Simulation summary

Q: What does vdW-DF give for InN4Sc2Y (#139) (remark: doubtful: it includes the strain energy of another functional's geometry)?
A: The ΔHf is -1.48 eV/atom.

Q: What does DFT-HSE06 give for BaGa2O4 (#4)?
A: The ΔHf is -2.32 eV/atom.

Task: estimate the DFT-HSE06 result for AgInLaSr (#216).
Answer: ΔHf -0.40 eV/atom

Task: estimate the PET-OMAD-S (machine-learned potential) result for GaIn3P3Sb (#25).
Answer: ΔHf -0.17 eV/atom